Calculated properties

Within r2SCAN+rVV10, the (11-24) surface of Ba2Zn2Sb2O (P63/mmc) is found to have a surface energy σ of 0.82 J/m².